First-principles data

VMgBr4 in P2/m by r2SCAN+D3(BJ) → a 6.216 Å, cell parameter along the b axis 3.812 Å, unit-cell edge length c 6.572 Å, D_calc 4.211 g/cc, ⟨dNN⟩ 2.642 Å, mean nearest-neighbour (NN) distance of bromine for a coordination number of 3 2.651 Å